When MnS (I-4m2) (under biaxial strain of -1% in the (001) plane) is calculated with PBEsol, the magnetic moment is 0.00 μB/atom.

We ran r²SCAN on Cr2CoGa (Fm-3m) and found that its magnetic moment is 1.78 μB/atom.

When MnFeAl2Sn2 (P-4m2) is calculated with PBEsol, the magnetic moment is 0.38 μB/atom.

When Fe2PdNi (P4/mmm) (under biaxial strain of -1.5% in the (001) plane) is calculated with vdW-DF-C09, the magnetic moment is 1.60 μB/atom.

We ran PBEsol on FeGe2 (Fmmm) (at 10 GPa) and found that its magnetic moment is 0.00 μB/atom.

We ran PBEsol on CrMoC2 (P4/mmm) and found that its magnetic moment is 0.46 μB/atom.

We ran PBEsol on PbNi2O3 (Cmmm) (at 6 GPa) and found that its magnetic moment is 0.09 μB/atom.

When Cs2CrV4O13 (Cm) is calculated with PBE+U, the magnetic moment is 0.10 μB/atom.

Experiment gives unstrained Fe (Im-3m) a saturation moment per atom of 2.22 μB (from saturation magnetisation). When bcc Fe (ε_[001] = -2.4%, uniaxial) is calculated with PBEsol, the magnetic moment is 2.09 μB/atom.

When Li2MnV3O8 (R3m) is calculated with PBEsol, the magnetic moment is 0.57 μB/atom.

We ran r²SCAN on CoCu2 (Fm-3m) and found that its magnetic moment is 0.71 μB/atom.

We ran PBE+D3(BJ) on Fe2PBr (P4mm) (spins ferromagnetic) and found that its magnetic moment is 1.10 μB/atom.